Computed values

Cu3Au-type NbIr3, Mg-for-Ir substitution, on 1 of 24 sublattice sites / EV93 / density of states within about 0.4 eV of the Fermi energy 0.443 states/eV per atom
Y2Ir4GaGe3 (P-4m2), neutral vacancy on the Y sublattice, 30-site supercell / r2SCAN+SOC / density of states within about 0.4 eV of the Fermi energy 0.431 states/eV per atom
ordered Zr0.5Ti0.5Se2 (P2/m), Ta-for-Ti substitution, on 1 of 4 sublattice sites / r2SCAN+D3(BJ) / density of states within about 0.4 eV of the Fermi energy 0.332 states/eV per atom
AuSbTe2 (Cmmm), neutral antisite Te on the Sb sublattice, 32-site supercell / r2SCAN+SOC / density of states within about 0.4 eV of the Fermi energy 0.462 states/eV per atom
Y6AsSe5 (C2/m), neutral vacancy on the Se sublattice (site 2 of 3), 36-site supercell / GGA-PBEsol / density of states within about 0.4 eV of the Fermi energy 0.467 states/eV per atom
Sc8P3S4O (R-3m), Te-for-S substitution (site 1 of 2), on 1 of 8 sublattice sites / r2SCAN meta-GGA / density of states within about 0.4 eV of the Fermi energy 0.407 states/eV per atom
Ti7VSi8 (Pmmm) / HSE06 hybrid DFT / density of states within about 0.4 eV of the Fermi energy 0.450 states/eV per atom
MoSi7C8 (P3m1) / r2SCAN meta-GGA / density of states within about 0.4 eV of the Fermi energy 0.113 states/eV per atom
AuCu2SiS4 (I-42m) / AM05 (remark: doubtful: the average over energy may be far from the value at the Fermi level itself, and can even change the other way) / density of states within about 0.4 eV of the Fermi energy 0.503 states/eV per atom
BaInAuGe2 (I4mm), Sn-for-Ge substitution, on 1 of 10 sublattice sites / HSE12s / density of states within about 0.4 eV of the Fermi energy 0.319 states/eV per atom
Co2Ga2Sn (P-3m1) / r2SCAN meta-GGA / density of states within about 0.4 eV of the Fermi energy 0.708 states/eV per atom
V2TiMoS8 (Pmm2), Cd substituting for V (site 2 of 2), 1 in 4 / r2SCAN+rVV10 / density of states within about 0.4 eV of the Fermi energy 0.423 states/eV per atom / spin polarization near EF 43.38 % / total magnetization of the cell 5.231 μ_B / largest single-site spin moment (m_max) 0.996 μ_B
TaZn7 (Fm-3m), neutral vacancy on the Zn sublattice (next to 2 Ta and 10 Zn), 32-site supercell / GGA-PBEsol / density of states within about 0.4 eV of the Fermi energy 0.404 states/eV per atom
WTiMo2S8 (Pmm2), Sb-for-Mo substitution (site 2 of 2), on 1 of 4 sublattice sites / optB88-vdW / density of states within about 0.4 eV of the Fermi energy 0.277 states/eV per atom
Ag2InSnTe4 (I-42m) / r2SCAN+rVV10 / density of states within about 0.4 eV of the Fermi energy 0.263 states/eV per atom
W3MoC2 (P2/m) / mBEEF / density of states within about 0.4 eV of the Fermi energy 0.501 states/eV per atom